Simulation summary

Calculations on AgPb2Nb3O10 in Imm2 with HSE06 yield a calculated electronic band gap of 2.6 eV.
Calculations on Al2Nb6O11 in P-3m1 with r2SCAN yield a calculated electronic band gap of 1.0 eV.